DFT results

PBEsol predicts that perovskite BaTiO3 with 1 Pb for Ba in 8 formula units (stress-free, space group R3m, pseudocubic axes a ≤ b ≤ c, single domain at 0 K and fixed strain) (remark: the same calculation in r2SCAN+rVV10 missed its lab check; the cell is polar, so this may be a frozen ferroelectric's response) has a lowest principal static dielectric constant of 37.4, an intermediate principal static dielectric constant of 90.5 and a highest principal value of the static permittivity tensor of 90.5.
PBEsol gives Dy/Ta co-substituted rutile TiO2 (1 Dy and 1 Ta per 16 f.u., each replacing one Ti) (lowest arrangement found, stress-free, space group Cm, the ideal rutile cell's axes a ≤ b, single domain at 0 K and fixed strain) (remark: the same calculation in r2SCAN+rVV10 missed its lab check; the rutile cell can't hold a distortion that may lower it; functionals disagree on how polar it is; undoped rutile TiO2 comes out much too soft) a lowest principal static dielectric constant of 184, an intermediate principal static dielectric constant of 242 and a highest principal value of the static permittivity tensor of 353.
LDA gives Ca4Ti3O10 (Ruddlesden-Popper) ((001) film at +2% biaxial strain, space group Pc, the ideal Ruddlesden-Popper cell's axes a ≤ b, single domain at 0 K and fixed strain) (remark: the same calculation in r2SCAN+rVV10 missed its lab check; the Ruddlesden-Popper cell can't hold tilts that may lower it; the cell is polar, so this may be a frozen ferroelectric's response) a lowest principal static dielectric constant of 27.5, an intermediate principal static dielectric constant of 89.8 and a highest principal value of the static permittivity tensor of 97.5.
r2SCAN+rVV10 with PBEsol's Born charges and ε∞ gives perovskite SrZrO3:Sc,Ta (1 Sc_Zr + 1 Ta_Zr per 8 f.u.) (lowest arrangement found, stress-free, space group P-1, pseudocubic axes a ≤ b ≤ c, single domain at 0 K and fixed strain) (remark: this method missed its lab check) a lowest principal static dielectric constant of 33.5, an intermediate principal static dielectric constant of 35.0 and a highest principal value of the static permittivity tensor of 39.0.
r2SCAN+rVV10 with PBEsol's Born charges and ε∞ gives a perovskite cell of 8 SrTiO3 units with co-substitution of 4 Sr by Ba and 4 Ti by Zr (one quasi-random cell, stress-free, space group P1, pseudocubic axes a ≤ b ≤ c, single domain at 0 K and fixed strain) (remark: this method missed its lab check; the cell is polar, so this may be a frozen ferroelectric's response; omits the quantum motion that keeps real SrTiO3 non-polar) a lowest principal static dielectric constant of 55.6, an intermediate principal static dielectric constant of 58.2 and a highest principal value of the static permittivity tensor of 68.7.
LDA gives a perovskite cell of 8 SrZrO3 units with co-substitution of 1 Zr by Nb and 1 O by N (lowest arrangement found, stress-free, space group P1, pseudocubic axes a ≤ b ≤ c, single domain at 0 K and fixed strain) (remark: the same calculation in r2SCAN+rVV10 missed its lab check; the cell is polar, so this may be a frozen ferroelectric's response) a lowest principal static dielectric constant of 32.3, an intermediate principal static dielectric constant of 36.2 and a highest principal value of the static permittivity tensor of 40.8.
PBEsol gives a perovskite cell of 8 BaTiO3 units with co-substitution of 1 Ba by Bi and 1 Ti by Sc (one quasi-random cell, stress-free, space group R3m, pseudocubic axes a ≤ b ≤ c, single domain at 0 K and fixed strain) (remark: the same calculation in r2SCAN+rVV10 missed its lab check; the cell is polar, so this may be a frozen ferroelectric's response) a lowest principal static dielectric constant of 27.2, an intermediate principal static dielectric constant of 62.4 and a highest principal value of the static permittivity tensor of 62.4.
r2SCAN+rVV10 with PBEsol's Born charges and ε∞ predicts that Ruddlesden-Popper Sr4Ti3O10 with 2 Sn for Ti in 2 formula units (lowest arrangement found, stress-free, space group Cmce, the ideal Ruddlesden-Popper cell's axes a ≤ b, single domain at 0 K and fixed strain) (remark: this method missed its lab check; the Ruddlesden-Popper cell can't hold tilts that may lower it; functionals give different space groups) has a lowest principal static dielectric constant of 21.0, an intermediate principal static dielectric constant of 150 and a highest principal value of the static permittivity tensor of 153.